DFT results

| Crystal | Space group | Theory | Lowest optical phonon at the zone centre (negative if imaginary) [cm⁻¹] |
|---|---|---|---|
| Ni3AgInBi | #156 | PET-OMat-S (machine-learned potential) | 56.70 |
| SnPb3Ge4 | #156 | PET-MAD-S 1.6 (machine-learned potential) | 16.47 |
| SrInSn | P63/mmc | MACE-MPA-0 (machine-learned potential) | 32.21 |
| Pb2SSe | P-3m1 | SevenNet-l3i5 (machine-learned potential) | 27.51 |